Computed values

Ag₈Cd₃MnSn₄Te₁₂S₄ (Pm)
functional: r2SCAN+rVV10
magnetization M: 0.00 μB per atom

CuAlTe₂ (P4̄m2)
functional: r2SCAN+rVV10
magnetization M: 0.00 μB per atom

Ag₂Co₂O₇ (Fd3̄m)
functional: r²SCAN
magnetization M: 0.27 μB per atom

Rb₂HfF₆ (C2/m)
functional: r²SCAN
magnetization M: 0.00 μB per atom